Calculated properties

## monoclinic HfO2 (P21/c), F on O's site next to interstitial F, charge +1, spin 1/2, on the O site with 3 Hf at a mean 2.08 Å, about C1 symmetry, nucleus: Hf with 7 O at 2.04 to 2.24 Å, 4.24 Å from the atom with the most spin
DD-PBE0 on HSE06 geometries results
remark: a lower, rearranged state exists
local spin population from Voronoi analysis: 0.006 electrons

## diamond cubic Si, interstitial fluorine neighboring gold on a lattice site, spin state with total moment 2 μB for defect charge 0 and 1 μB for defect charge -1
DD-r²SCAN results
remark: it has rearranged away from the named sites; the spin is unsure
acceptor ionization energy (0/1-): 0.86 eV
charge-state transition level (0/1-) under the CBM: 0.28 eV

## P42/nmc tetragonal ZrO2 containing 12.5% titanium on the metal sites, lattice-matched to the polar phase's (001) plane under -2% biaxial strain, own minimum-energy orientation, cation disorder from a single Zr28Ti4O64 SQS
r²SCAN+rVV10 results
calculated density: 6.023 g/cm³
effective polar phonon frequency: 228 cm^-1

## α-cristobalite SiO2(101) with 4.9 single silanols per nm², reaction O-Hf(NEtMe)3* + H2Se → O-Hf(NEtMe)2(SeH)* + HNEtMe (co-reactant's ligand exchange; following O-H* + Hf(NEtMe)4 → O-Hf(NEtMe)3* + HNEtMe; the grafted Hf is bonded to one O and one OH of the surface), 1.63 nm² cell
HSE06-D3(BJ)//r²SCAN+rVV10 results
remark: not checked against measurements; other bonds change too
E_rxn (separated products vs. separated reactants): -1.30 eV
energy change from separated reactants to products still adsorbed on the surface: -0.63 eV

## reaction SiCl* + H* → HCl* + Si* on Si-terminated tetragonal MoSi2(112) precovered with 14.5 O per nm², periodic surface cell of 1.24 square nanometres
rev-vdW-DF2 results
remark: the layer has a lower arrangement that the search missed; the barrier may be too high, as the path starts above the reactants' lowest state; the surface itself rearranges; the layer rearranges into a higher form than its reference, and a lower one may exist; may include a further rebuilding of the surface
breaking Si-Cl bond distance at the TS: 2.53 angstrom
forming Cl-H bond distance at the TS: 1.55 angstrom
magnitude of the imaginary frequency at the transition state in the rigid-slab approximation: 770 cm^-1
q_Bader(ads) at the TS: 0.00 e
zero-point energy contribution to the forward activation barrier: -0.12 eV

## non-crystalline InGaZnO4, O atom (bonded to 3 Ga; 2.81 Å from the defect) at interstitial H (charge -1; as H on metal; nearest metals Ga at 1.6 Å, Zn at 1.8 Å, Ga at 2.9 Å, In at 3.0 Å and Ga at 3.2 Å)
r2SCAN results
remark: not checked against measurements; a learned potential made the glass; usually not the lowest form at this charge; without the cell's charged background, about 0.2 eV higher per unit of positive charge; with the core hole its sign may differ
O 1s XPS binding energy shift (initial-state approximation) referenced to the mean of all O sites in the defect-free film: 0.34 eV
initial-state oxygen 1s core-electron binding energy minus that of the same atom without the defect: -0.40 eV

## amorphous In-Ga-O with In:Ga = 1:2, In atom (with a share of the trapped electrons; neighbours O at 2.08, 2.15, 2.16, 2.23 and 2.30 Å; nearest metal In at 2.72 Å; 5.31 Å from the defect) at interstitial H (charge -1; as a hydroxyl; nearest metals Ga at 2.4 Å, In at 2.5 Å, In at 2.8 Å, Ga at 2.9 Å and Ga at 3.0 Å)
LAK on r²SCAN geometries results
remark: such values missed their lab check, which had only other elements; a learned potential made the glass; it may ionize in a larger cell; metals trap two of the electrons, and in HSE06 such forms are almost never as stable as charge +1
C_Q (e²qQ/h) of ¹¹⁵In: 217 MHz
asymmetry parameter of the nuclear quadrupole interaction: 0.10

## an extra Na atom in amorphous Si4O5N2, mean over cells' lowest sites
r2SCAN results
remark: not checked against measurements; a learned potential made the glass; charge or spin leaves the guest in some cells
charge-state transition level (1+/0) referenced to the VBM: 2.73 eV